Relaxed structures from a DFT study of Be on In's site at the P core of the perfect 60° dislocation in InP (F-43m)

They can include metastable forms and reference structures, such as a clean host or a free molecule. Learned potentials proposed many of the starting structures, and made any amorphous part.

The defect in the dipole's cell (BeIn287P288, charge -1), relaxed in r2SCAN:
576
Lattice="19.6787 -20.5315 -0.9592 23.5939 20.5315 0.4259 0 0 16.707" pbc="T T T"
P 23.932 -3.854 -0.064
In 19.043 -2.977 -0.07
In 26.342 -2.995 -0.058
P 16.702 -3.879 0.037
P 21.711 -7.26 0.123
P 29.091 -7.2 0.134
In 24.118 -6.417 0.089
P 31.576 -3.572 0.091
P 11.311 -0.592 0.093
P 21.523 -17.537 0.21
In 23.987 -16.674 0.196
P 24.142 -14.103 0.222
In 26.598 -13.297 0.208
P 26.648 -10.698 0.184
In 21.78 -9.822 0.2
In 29.078 -9.82 0.209
In 16.901 -6.414 0.208
In 31.517 -6.232 0.189
In 16.811 -16.678 0.274
P 16.949 -14.123 0.342
In 19.348 -13.243 0.265
P 19.378 -10.686 0.263
In 14.62 -9.837 0.402
P 14.544 -7.309 0.412
In 12.006 -3.027 0.427
In 34.205 -2.892 0.409
P 12.24 -10.7 0.541
In 9.81 -6.567 0.636
P 42.167 -0.466 0.579
In 37.479 0.44 0.619
P 35.003 -0.413 0.696
P 7.405 -7.32 0.768
P 9.754 -4.079 0.78
P 38.002 2.963 0.774
In 5.357 -2.926 0.933
In 33.45 4.072 0.944
In 35.858 7.316 0.895
P 33.441 6.577 1.006
P 6.073 -0.46 1.136
In 8.64 0.356 1.068
In 1.365 0.456 1.088
P 31.093 3.185 1.072
In 31.016 10.699 1.109
P 9.221 2.888 1.181
P 11.773 6.247 1.248
In 28.66 7.358 1.177
P 28.619 9.88 1.21
In 11.785 3.593 1.264
P 26.312 6.423 1.304
In 14.182 7.202 1.314
P 14.208 9.822 1.253
P 21.484 9.81 1.341
In 16.643 10.67 1.322
In 23.882 10.693 1.308
P 23.949 13.248 1.348
P 16.727 13.256 1.326
In 26.344 14.156 1.301
P 14.892 -0.555 1.444
P 16.846 2.952 1.432
In 26.446 3.878 1.357
P 19.111 6.385 1.377
In 21.514 7.248 1.367
In 19.175 14.094 1.367
P 19.409 16.657 1.435
P 26.542 16.7 1.397
In 21.873 17.549 1.436
P 24.106 2.957 1.466
In 19.252 3.817 1.466
In 17.236 0.398 1.616
P 22.159 -0.468 1.718
P 29.323 -0.421 1.713
In 24.521 0.423 1.707
P 20.276 -3.853 2.039
In 22.659 -2.996 1.999
In 31.425 0.859 2.024
P 27.679 -3.809 2.066
In 15.474 -2.999 2.098
In 30.12 -2.898 2.117
P 25.377 -7.258 2.187
In 20.485 -6.404 2.205
In 27.798 -6.39 2.205
In 20.365 -16.666 2.304
P 20.528 -14.106 2.346
In 22.949 -13.242 2.31
P 22.994 -10.674 2.289
P 30.278 -10.73 2.314
In 25.42 -9.838 2.266
P 18.105 -7.275 2.296
P 32.731 -7.164 2.303
P 17.94 -17.569 2.351
In 15.806 -13.228 2.441
In 18.189 -9.821 2.356
P 15.804 -10.69 2.479
In 13.344 -6.45 2.504
In 35.203 -6.39 2.452
P 13.182 -3.929 2.493
P 35.396 -3.809 2.505
In 11.043 -9.881 2.64
In 37.917 -2.991 2.568
P 10.997 -7.373 2.707
P 38.578 -0.484 2.697
In 41.039 0.43 2.674
In 34.053 0.685 2.827
In 6.281 -6.434 2.878
In 8.757 -3.156 2.924
In 36.951 3.93 2.876
P 6.36 -3.905 3.009
P 34.558 3.168 3.011
P 37.011 6.457 2.969
In 32.259 7.385 3.109
P 2.463 -0.431 3.191
In 4.945 0.45 3.211
P 5.486 2.986 3.249
In 29.916 4.051 3.173
P 32.216 9.896 3.182
P 9.503 -0.714 3.265
In 8 3.776 3.264
P 8.108 6.367 3.277
P 29.869 6.559 3.252
In 10.57 7.176 3.323
In 13.003 10.739 3.327
In 27.443 10.729 3.311
In 13.547 0.259 3.424
P 13.134 2.842 3.381
P 15.45 6.368 3.42
In 25.111 7.28 3.396
P 17.861 9.809 3.417
P 25.066 9.829 3.39
In 20.28 10.666 3.431
P 27.477 13.264 3.377
In 22.781 14.115 3.444
P 27.646 3.01 3.451
In 15.547 3.778 3.493
In 22.89 3.837 3.541
P 22.733 6.393 3.459
In 17.87 7.23 3.457
P 20.363 13.232 3.454
P 23.011 16.67 3.522
In 25.436 17.591 3.497
P 20.511 2.963 3.573
P 18.529 -0.46 3.751
P 25.759 -0.475 3.831
In 20.903 0.418 3.768
In 28.076 0.497 3.763
P 23.933 -3.857 4.112
In 19.035 -2.977 4.103
In 26.342 -2.996 4.118
P 16.692 -3.877 4.207
P 21.712 -7.262 4.299
P 29.092 -7.194 4.312
In 24.12 -6.421 4.266
P 31.578 -3.569 4.268
P 21.523 -17.535 4.39
In 16.813 -16.68 4.449
In 23.987 -16.669 4.381
P 24.143 -14.098 4.401
In 26.592 -13.273 4.405
In 19.351 -13.245 4.441
P 19.38 -10.687 4.438
P 26.646 -10.682 4.367
In 21.782 -9.823 4.377
In 29.08 -9.812 4.39
In 16.897 -6.414 4.382
In 31.518 -6.228 4.367
P 11.401 -0.625 4.398
P 16.952 -14.124 4.517
In 14.616 -9.83 4.575
P 14.535 -7.3 4.581
In 12.047 -3.075 4.627
In 34.208 -2.891 4.586
P 12.234 -10.689 4.716
In 9.819 -6.594 4.826
P 42.151 -0.466 4.763
In 37.487 0.439 4.794
P 7.406 -7.325 4.949
P 35.01 -0.413 4.871
P 38.004 2.962 4.949
P 9.786 -4.109 4.989
In 5.358 -2.929 5.119
In 33.45 4.074 5.121
In 35.855 7.325 5.071
P 31.093 3.188 5.249
P 33.441 6.58 5.182
P 6.045 -0.447 5.323
In 1.337 0.462 5.284
In 31.015 10.694 5.288
In 8.582 0.383 5.352
P 9.216 2.899 5.371
In 11.792 3.601 5.45
P 11.774 6.252 5.428
In 28.659 7.356 5.355
P 14.208 9.824 5.431
P 28.618 9.879 5.388
In 26.445 3.877 5.533
P 26.311 6.422 5.481
In 14.185 7.205 5.493
In 21.516 7.249 5.545
P 21.485 9.811 5.519
In 16.643 10.67 5.5
In 23.883 10.694 5.486
P 23.95 13.249 5.526
P 16.726 13.256 5.504
In 19.173 14.094 5.545
In 26.345 14.155 5.479
P 14.911 -0.553 5.638
P 16.853 2.954 5.614
P 24.105 2.957 5.643
In 19.258 3.82 5.644
P 19.114 6.387 5.556
P 19.404 16.657 5.614
P 26.542 16.702 5.578
In 21.866 17.548 5.619
In 17.253 0.401 5.801
P 22.156 -0.468 5.893
P 29.323 -0.42 5.89
In 24.52 0.422 5.883
P 20.273 -3.852 6.211
P 27.679 -3.809 6.244
In 22.657 -2.996 6.172
In 31.426 0.86 6.196
In 15.488 -3.002 6.284
In 30.12 -2.898 6.294
P 25.377 -7.258 6.368
In 20.484 -6.404 6.38
In 27.797 -6.389 6.384
P 17.94 -17.568 6.53
In 20.364 -16.666 6.485
P 20.528 -14.105 6.525
In 22.949 -13.242 6.493
P 22.994 -10.674 6.467
P 30.278 -10.729 6.493
In 18.188 -9.822 6.529
In 25.42 -9.837 6.454
P 18.104 -7.275 6.469
P 32.731 -7.164 6.48
In 15.806 -13.227 6.614
P 15.802 -10.688 6.649
In 35.203 -6.389 6.63
In 13.352 -6.463 6.692
P 13.205 -3.944 6.702
P 35.395 -3.809 6.683
In 37.916 -2.99 6.749
In 11.043 -9.881 6.826
P 11 -7.373 6.907
P 38.577 -0.483 6.878
In 41.037 0.431 6.863
In 34.054 0.685 7
In 36.952 3.929 7.049
In 6.284 -6.43 7.057
In 8.772 -3.156 7.118
P 37.011 6.457 7.14
P 6.371 -3.9 7.19
P 34.559 3.168 7.186
In 29.916 4.052 7.35
In 32.259 7.386 7.288
P 2.46 -0.429 7.373
In 4.939 0.457 7.419
P 5.486 2.991 7.431
P 29.869 6.56 7.43
P 32.217 9.896 7.361
P 9.497 -0.711 7.505
In 8.001 3.777 7.469
P 8.108 6.369 7.461
In 10.569 7.178 7.507
In 13.003 10.74 7.506
In 27.445 10.732 7.49
In 13.547 0.259 7.607
P 13.135 2.843 7.562
P 27.646 3.011 7.628
P 15.45 6.368 7.598
P 22.734 6.394 7.637
In 17.871 7.231 7.635
In 25.112 7.282 7.574
P 17.861 9.809 7.594
P 25.068 9.831 7.568
In 20.281 10.666 7.608
P 20.364 13.232 7.631
P 27.48 13.267 7.555
In 22.782 14.115 7.623
In 15.547 3.778 7.672
In 22.891 3.838 7.72
P 23.012 16.671 7.701
In 25.437 17.592 7.681
P 20.512 2.964 7.753
P 18.535 -0.459 7.934
In 20.908 0.419 7.947
In 28.076 0.498 7.939
P 25.759 -0.474 8.007
P 23.931 -3.854 8.287
In 19.044 -2.977 8.282
In 26.341 -2.994 8.295
In 24.117 -6.417 8.442
P 16.704 -3.88 8.39
P 31.576 -3.572 8.446
P 21.71 -7.26 8.475
P 29.091 -7.199 8.49
In 31.516 -6.232 8.546
P 21.522 -17.535 8.569
In 16.811 -16.677 8.626
In 23.986 -16.673 8.569
P 24.142 -14.101 8.581
In 26.598 -13.297 8.602
In 19.348 -13.243 8.618
P 19.378 -10.685 8.614
P 26.648 -10.698 8.551
In 21.779 -9.822 8.553
In 29.078 -9.819 8.572
In 16.903 -6.417 8.56
P 11.411 -0.614 8.611
P 16.949 -14.122 8.692
In 14.621 -9.838 8.753
P 14.545 -7.31 8.764
In 12.049 -3.069 8.822
In 34.205 -2.892 8.764
P 12.241 -10.702 8.891
P 42.163 -0.465 8.946
In 9.816 -6.564 9.019
P 35.004 -0.413 9.048
In 37.479 0.44 8.972
P 7.41 -7.315 9.13
P 38.002 2.963 9.125
P 9.779 -4.074 9.207
In 35.858 7.314 9.245
In 5.366 -2.919 9.303
In 33.45 4.071 9.297
P 31.093 3.185 9.425
P 33.442 6.576 9.358
P 6.063 -0.446 9.507
In 1.358 0.459 9.48
In 28.661 7.36 9.532
In 31.018 10.702 9.467
In 8.63 0.355 9.644
P 9.22 2.889 9.56
In 11.784 3.598 9.631
P 11.772 6.25 9.607
P 14.208 9.823 9.608
P 28.622 9.884 9.566
In 26.447 3.88 9.71
P 19.112 6.387 9.734
P 26.313 6.425 9.658
In 14.182 7.203 9.671
In 21.515 7.249 9.722
P 21.485 9.812 9.696
In 16.642 10.67 9.677
In 23.883 10.695 9.663
P 16.727 13.256 9.681
P 23.953 13.251 9.703
In 19.174 14.094 9.723
In 26.348 14.16 9.658
P 14.911 -0.558 9.817
P 16.848 2.953 9.795
P 24.107 2.958 9.82
In 19.254 3.82 9.823
P 19.408 16.658 9.793
P 26.55 16.705 9.757
In 21.872 17.55 9.801
In 17.25 0.401 9.981
P 22.16 -0.467 10.07
P 29.322 -0.421 10.066
In 24.523 0.424 10.06
P 20.278 -3.852 10.391
P 27.678 -3.809 10.42
In 22.66 -2.994 10.351
In 31.424 0.858 10.375
P 25.375 -7.255 10.543
In 15.492 -3.004 10.463
In 30.119 -2.898 10.471
P 22.992 -10.673 10.643
In 25.417 -9.834 10.626
P 18.106 -7.275 10.649
In 20.486 -6.404 10.558
In 27.796 -6.389 10.56
P 17.937 -17.567 10.706
In 20.362 -16.664 10.663
P 20.524 -14.103 10.701
In 22.946 -13.242 10.669
P 30.276 -10.743 10.671
In 18.189 -9.822 10.708
P 32.729 -7.17 10.657
In 15.806 -13.229 10.793
P 15.805 -10.691 10.83
In 35.2 -6.392 10.807
In 13.357 -6.466 10.87
P 13.213 -3.948 10.885
P 35.393 -3.811 10.859
In 37.914 -2.991 10.924
In 11.048 -9.894 10.996
In 41.032 0.432 11.036
P 11.011 -7.39 11.071
P 38.572 -0.483 11.053
In 6.29 -6.414 11.238
In 34.052 0.685 11.179
In 36.951 3.928 11.228
In 8.765 -3.059 11.33
P 37.011 6.455 11.32
P 6.383 -3.887 11.372
P 34.558 3.167 11.363
In 29.917 4.051 11.526
In 32.26 7.383 11.463
P 32.218 9.893 11.536
P 2.501 -0.429 11.562
In 5.01 0.44 11.641
P 5.487 2.984 11.609
P 29.869 6.559 11.606
P 13.117 2.833 11.741
In 8.024 3.704 11.701
P 8.112 6.318 11.651
In 10.562 7.157 11.693
P 25.07 9.834 11.744
In 12.999 10.731 11.684
In 27.447 10.738 11.667
P 27.487 13.273 11.732
In 13.506 0.248 11.763
P 27.647 3.01 11.804
P 15.444 6.361 11.775
P 22.735 6.396 11.813
In 17.865 7.228 11.813
In 25.113 7.284 11.751
P 17.859 9.806 11.771
In 20.28 10.666 11.786
P 20.366 13.232 11.808
In 22.785 14.117 11.801
P 9.409 -0.614 11.905
P 20.514 2.965 11.929
In 15.53 3.77 11.852
In 22.892 3.84 11.896
P 23.022 16.672 11.879
In 25.45 17.598 11.863
P 18.54 -0.459 12.11
In 20.91 0.421 12.124
In 28.076 0.498 12.116
P 25.759 -0.474 12.184
P 23.932 -3.854 12.466
In 19.045 -2.976 12.46
In 26.342 -2.994 12.472
In 24.118 -6.417 12.619
P 16.706 -3.88 12.571
P 31.575 -3.572 12.622
P 21.52 -17.536 12.744
In 23.987 -16.674 12.739
P 26.645 -10.691 12.72
In 21.78 -9.822 12.73
In 29.078 -9.818 12.744
P 21.711 -7.26 12.653
P 29.09 -7.199 12.665
In 16.904 -6.415 12.738
In 31.516 -6.232 12.721
In 16.811 -16.678 12.804
P 24.141 -14.101 12.755
In 26.596 -13.286 12.759
In 19.348 -13.242 12.795
P 19.378 -10.685 12.793
P 11.404 -0.602 12.842
P 16.949 -14.123 12.871
In 14.621 -9.838 12.932
P 14.547 -7.31 12.945
In 34.205 -2.892 12.94
In 12.041 -3.056 12.993
P 12.24 -10.701 13.071
P 42.155 -0.466 13.117
In 37.479 0.44 13.149
In 9.822 -6.594 13.175
P 35.003 -0.413 13.226
P 7.409 -7.326 13.302
P 9.79 -4.116 13.345
P 38.002 2.962 13.303
In 35.858 7.316 13.424
In 5.413 -2.839 13.471
In 33.45 4.071 13.474
P 33.441 6.577 13.536
In 1.349 0.457 13.641
P 31.093 3.185 13.602
In 31.016 10.695 13.641
P 6.305 -0.404 13.669
Be 8.623 0.327 13.698
P 9.165 2.586 13.724
In 28.66 7.357 13.708
P 28.619 9.879 13.741
In 11.68 3.495 13.796
P 11.753 6.187 13.78
P 26.312 6.423 13.835
In 14.158 7.172 13.845
P 14.199 9.801 13.784
In 23.888 10.702 13.839
In 26.361 14.18 13.832
In 26.446 3.878 13.887
P 19.114 6.388 13.909
In 21.517 7.252 13.898
P 21.489 9.815 13.872
In 16.633 10.659 13.853
P 16.723 13.248 13.857
P 23.965 13.259 13.878
In 19.17 14.091 13.898
P 26.592 16.727 13.928
P 14.913 -0.556 13.981
P 16.851 2.952 13.967
P 24.106 2.957 13.996
In 19.255 3.82 13.997
P 19.405 16.655 13.967
In 21.868 17.548 13.972
P 22.16 -0.467 14.249
P 29.322 -0.421 14.243
In 17.248 0.398 14.153
In 24.522 0.423 14.238
In 22.66 -2.995 14.529
P 20.278 -3.852 14.57
P 27.679 -3.809 14.597
In 15.486 -2.996 14.638
In 30.119 -2.899 14.647
In 31.424 0.858 14.553
P 25.375 -7.256 14.719
In 20.486 -6.403 14.736
In 27.796 -6.39 14.736
In 20.362 -16.664 14.836
In 22.946 -13.242 14.842
P 22.992 -10.673 14.82
P 30.276 -10.744 14.842
In 25.417 -9.834 14.8
P 18.107 -7.275 14.827
P 32.729 -7.17 14.832
P 17.937 -17.568 14.883
P 20.524 -14.104 14.878
In 18.189 -9.821 14.886
In 15.806 -13.229 14.971
P 15.805 -10.691 15.009
In 13.353 -6.461 15.046
In 35.2 -6.393 14.982
P 35.393 -3.811 15.035
P 13.207 -3.945 15.056
In 37.914 -2.991 15.1
In 11.046 -9.89 15.177
P 11.007 -7.385 15.249
P 38.572 -0.484 15.23
In 41.032 0.431 15.211
In 6.281 -6.423 15.403
In 8.742 -3.083 15.422
In 34.052 0.685 15.356
In 36.951 3.928 15.405
P 6.363 -3.899 15.532
P 34.558 3.167 15.541
P 37.011 6.455 15.498
P 9.435 -0.624 15.569
In 32.259 7.383 15.64
P 2.51 -0.433 15.708
In 5.025 0.43 15.696
In 8.022 3.704 15.74
In 29.917 4.05 15.703
P 32.218 9.893 15.713
P 5.487 2.979 15.781
P 8.113 6.318 15.795
P 29.869 6.558 15.783
In 10.563 7.155 15.844
In 27.444 10.732 15.841
In 13.512 0.259 15.923
P 13.122 2.84 15.899
P 15.445 6.364 15.949
In 25.112 7.282 15.926
P 17.86 9.807 15.946
P 25.067 9.831 15.921
In 12.999 10.731 15.855
P 27.48 13.266 15.907
P 27.647 3.01 15.981
In 15.533 3.774 16.017
P 22.734 6.394 15.989
In 17.866 7.229 15.986
In 20.28 10.666 15.96
P 20.366 13.232 15.982
In 22.785 14.117 15.972
P 23.022 16.671 16.049
In 25.451 17.597 16.017
P 20.513 2.964 16.105
In 22.891 3.838 16.072
P 18.535 -0.46 16.286
In 20.907 0.419 16.301
In 28.076 0.497 16.294
P 25.76 -0.475 16.361
